DFT results

According to TPSS, VMo3S6Se2 (space group Pm) has a mean density of states in a window of roughly ±0.4 eV centred on E_F of 0.323 states/eV per atom.

At the PBEsol level, AcLa7 (space group Fm-3m) shows a mean density of states in a window of roughly ±0.4 eV centred on E_F of 1.571 states/eV per atom, a Hill shear modulus of 21.59 GPa, a polycrystalline Young's modulus (Hill) of 51.58 GPa, a C11 of 47.48 GPa, a C12 of 18.49 GPa and a C44 of 28.20 GPa.

At the r2SCAN level, Ru substituting for Ir in ullmannite-type IrSbSe (space group P213) (1 in 8) shows a unit-cell edge length a of 6.227 angstrom, an average of the 6 shortest interatomic distances from the doping site of 2.566 angstrom and a volumetric strain based on volume per atom of -0.141 %.

According to PBEsol, the AgAuMg2 (110) surface (space group Fm-3m) (film thickness 9.2 Å) has a mean density of states in a window of roughly ±0.2 eV centred on E_F of 0.379 states/eV per atom.